First-principles data

crystal, space group, case, theory, result, expt.
Ca-Ni-Sn compound CaNiSn3, Cmmm, -, r2SCAN, calculated band gap 0.00 eV, -
ZnInAsSe, Pmn21, -, r2SCAN, magnetic moment 0.00 μB per atom, -
strontium lead oxide Sr2Pb3O8, C2/m, (100)-oriented surface, "DD-RSH-CAM, as a correction to r2SCAN", ionisation energy by DD-RSH-CAM 5.39 eV; electron affinity by DD-RSH-CAM 1.72 eV, -
CuGaSiSe4, I-4, -, r2SCAN+rVV10, volume 22.4 Å³ per atom, -
Fe-Co compound FeCo6, C2/m, Sb in dilute solid solution, r2SCAN, heat of solution of Sb 1.23 eV; heat of solution of Sb at saturation 1.42 eV; change of volume by one atom of Sb 8.5 Å³, -
NbSn7Zn8Cu16S32, Cm, -, r2SCANh, density 4.57 g/cm³; energy above competing phases 26 meV/atom, -
V2AlC MAX phase, P63/mmc, dilute O solute, r2SCAN, heat of solution of O on C's site -3.54 eV; heat of solution of O on C's site at saturation 1.62 eV; change of volume by one atom of O on C's site -1.3 Å³, -
As8Se3S9, P-1, -, HSE06+D3, magnetic moment 0.00 μB per atom, -
tantalum gallium silicide Ta4GaSi, P4/mcc, -, r2SCAN, elongation of the equilibrium shape 1; flatness of the equilibrium shape 1.1; share of the equilibrium shape on its main form of face 40.8 %; mean surface energy of the equilibrium shape 2.66 J/m²; formation energy of a 5 nm particle -0.131 eV per atom; sphericity of the equilibrium shape 0.97, -
CaGeN, P4/nmm, -, r2SCAN, density 4.42 g/cm³; energy above competing phases 29 meV/atom; cohesive energy 4.36 eV/atom; states at Fermi level 0.17 per eV per atom, -
Ba3In2O6, I4/mmm, -, HSE06, "complexity factor of the electrons in HSE06 1.1; electron mass in HSE06, in the lightest direction 0.30 mₑ; electron mass in HSE06, in the heaviest direction 0.91 mₑ; least vertical distance from the electrons' band to the next, near its edge, in HSE06 1.52 eV; assured complexity factor of the electrons in HSE06 1.1; assured density-of-states mass of the electrons in HSE06 0.41 mₑ", -
TlSnTe2, P-3m1, (10-11) surface, r2SCAN+rVV10, surface energy 0.38 J/m², -
GaCuOS, P4/nmm, -, HSE06, calculated band gap 0.41 eV, -
aluminum selenide Al2Se3, Cc, -, r2SCAN, depth of the self-trapped hole's level 0.50 eV; hole self-trapping energy 0.08 eV, -
Ti-Pd-Cu compound TiPdCu2, Pmmn, -, r2SCAN+rVV10, shear modulus 57 GPa; Young's modulus 154 GPa, -
magnesium iron oxide Mg4FeO5, C2/m, -, r2SCAN+U+rVV10, magnetic moment 0.00 μB per atom, -
Hf4Ru5In, P4/mmm, -, r2SCAN, bulk modulus 204 GPa, -
gallium zirconium nitride GaZr7N8, Fm-3m, -, r2SCAN, calculated band gap 0.00 eV, -
FeIn12V3O28, Imm2, -, r2SCAN, density 6.47 g/cm³; energy above competing phases 57 meV/atom; cohesive energy 4.81 eV/atom, -
yttrium bismuth scandium oxide YBi12Sc11O48, C2, -, r2SCANh, formation energy -2.13 eV per atom, -
SnGa4Sb2Te, I-4, -, r2SCAN, density 5.43 g/cm³; cohesive energy 2.95 eV/atom, -
Co-Al compound Co6Al19, C2/m, "(310)-oriented surface, no spin", r2SCAN, surface energy 1.51 J/m², -
Ca-Au-Ga compound Ca2AuGa5, Cmcm, -, r2SCAN, volume 20.3 Å³ per atom, -
vanadium molybdenum oxide VMo31O48, R3, -, r2SCAN+U, largest atomic moment 1.70 μB; magnetisation 0.01 T; lead of parallel spins over the best other order -199 meV per magnetic atom, -
W-Pt compound WPt2, Immm, -, PBEsol, density 21.23 g/cm³; energy above competing phases -78 meV/atom; states at Fermi level 0.56 per eV per atom, -
nickeline (NiAs), -, "(11-20)-oriented surface, no spin", r2SCAN, work function 4.96 eV, -
Sm-Cu-Al compound SmCuAl3, I4mm, -, r2SCAN, density 5.30 g/cm³; energy above competing phases -21 meV/atom; states at Fermi level 0.24 per eV per atom, -
scheelite-type MoBaO4, -, -, r2SCAN, density 4.91 g/cm³; energy above competing phases -116 meV/atom; cohesive energy 5.93 eV/atom, density = 4.975 g/cm³ (scheelite)
B2 ZnZr(310) surface, -, -, r2SCAN, work function 3.80 eV, -
magnesium mercury cadmium selenide MgHg2CdSe4, I-42m, -, a search for surface states (r2SCAN+rVV10), calculated reach of empty surface states into the gap 0.00 eV; calculated reach of filled surface states into the gap 0.00 eV; calculated part of the gap that surface states fill 0.00 eV, -
bismuth niobium oxide BiNbO4, Pnna, -, r2SCAN, depth of the self-trapped electron's level 0.90 eV; electron self-trapping energy 0.25 eV; self-trapping energy of an electron on a metal or metalloid 0.25 eV, -
Hf2Sb3Te(010) surface, Cm, -, r2SCAN, adsorption energy of whole CO2 in r2SCAN -3.14 eV, -